| compound | case | theory | remark | nearest-neighbour distance from In [Å] |
|---|---|---|---|---|
| interstitial In in amorphous Si4O5N2 | charge +2, mean over cells' lowest sites | DFT-r2SCAN | this method missed its lab check; a learned potential made the glass | 2.15 |
| an extra In atom in amorphous silicon oxycarbide with 9% C and no H | charge +3, mean over cells' lowest sites | DFT-r2SCAN | this method missed its lab check; the glass is a bond-switching model | 2.28 |
| extra In atom in amorphous SiOₓ with x = 1.5 | charge 0, mean over cells' lowest sites | DFT-r2SCAN | this method missed its lab check; the glass is a bond-switching model | 2.75 |
| interstitial In in amorphous Al2O3 | charge +1, mean over cells' lowest sites | DFT-r2SCAN | this method missed its lab check; a learned potential made the glass | 2.31 |